Calculated properties

We ran TASK on nitrogen substituting for oxygen near the interface of amorphous HfO2 on amorphous InGa3Zn2O8 (interface 1, depth 2.3 Å into a-InGa3Zn2O8, CN(Ga) = 2, CN(In) = 1) (remark: one site in one model; a metastable level in HSE06; includes a wider rearrangement of the stack; not converged with the cell's size; the same calculation in HSE06 missed its lab check) and found that its (+3/+2) charge transition level above the a-InGa3Zn2O8 VBM is 1.44 eV and its (+2/+1) charge transition level above the a-InGa3Zn2O8 VBM is 1.27 eV.
We ran HISS on B interstitial near the amorphous Al2O3/amorphous InGa3Zn2O8 interface (1.4 Å into the amorphous InGa3Zn2O8 from interface 2, bonded to 4 O at charge +3, bonded to 1 Ga + 2 O at charge +1) (remark: one site in one model; one charge is only metastable; includes a wider rearrangement of the stack; not converged with the cell's size; an unsure charge correction; its depth differs with its charge; the same calculation in HSE06 missed its lab check) and found that its (+3/+2) charge transition level above the a-InGa3Zn2O8 VBM is 6.17 eV.